Simulation summary

| Formula | Symmetry | System | Method | Result |
|---|---|---|---|---|
| In2Zn3Se6 | R3 | - | r²SCAN's bands fitted to HSE06's (with spin-orbit coupling) | input bandgap (HSE06+SOC) 1.77 eV |
| Ni2NaO3 | P-3m1 | - | r²SCAN | D_calc 5.48 g/cm^3; signed distance to the hull of all other phases (positive above) 31 meV/atom; cohesion energy 4.44 eV/atom; N(EF) 0.42 per eV per atom |
| BaO3 | P-421m | - | HSE | theoretical direct band gap 4.32 eV; theoretical electronic band gap Eg with SOC included 4.24 eV |
| ZnY2O2 | I4/mmm | - | r²SCAN | formation energy per atom -2.57 eV/atom |
| MnMgBi2O6 | P21/c | (10-1) slab | r²SCAN | surface energy γ 1.06 J/m^2 |
| Zn2GeSe4 | I-42m | - | HSE | total magnetic moment per atom 0.00 μB/atom |
| antifluorite diberyllium carbide | - | - | derived from AMSET without the carriers' screening of phonons (r²SCAN's bands fitted to HSE06's, with spin-orbit coupling), and from the phonons' Boltzmann equation (r²SCAN+rVV10) | zT_max (n-type, 300 K, calculated κ_lat) 0.0094 |
| Nb2ZrZnO8 | C2/c | - | r²SCAN | total magnetic moment per atom 0.00 μB/atom |
| Cu3La4Sb8 | I-42m | - | r²SCAN | electron mean free path–resistivity product λρ_0 21.3 10⁻¹⁶ Ω m²; resistivity × electron MFP, best axis 15.0 10⁻¹⁶ Ω m²; resistivity times electron mean free path along the axis where the product is largest 134.2 10⁻¹⁶ Ω m²; transport spin polarization (negative if minority spins dominate) 0.00 % |
| Al2SiS | I-42d | - | Boltzmann equation in r²SCAN | off-diagonal share of the lattice thermal conductivity at 300 K from r2SCAN Boltzmann transport 1.30 %; max/min LTC anisotropy at 300 K (DFT-r2SCAN + BTE) 1.02; smallest principal value of the lattice thermal conductivity tensor at 300 K from the Boltzmann transport equation with r²SCAN 23.68 W/m·K; ⟨Γ/ω⟩ (phonon BTE, r2SCAN, 300 K) 0.85 %; average lattice thermal conductivity at 300 K (r2SCAN) 23.99 W/m·K |
| Ti2ScO5 | C2/c | wavelength: 633, thickness: 10 | GGA-PBEsol | absolute reflectance anisotropy between polarizations at 633 nm 9 points; mean absorption cross section per unit volume of a small sphere in water at wavelengths from 400 to 700 nm 3.3 μm² per μm³; mean absorption cross section per unit volume of a small sphere in water at wavelengths from 700 to 1350 nm 14.9 μm² per μm³; average interband ε2 from 800 to 2500 nm 7.8 |
| WNi3O6 | R-3 | temperature: 300, grain: 20 | Boltzmann equation in r²SCAN+U | mean relative phonon linewidth at 300 K (BTE, r2SCAN+U) 11.43 % |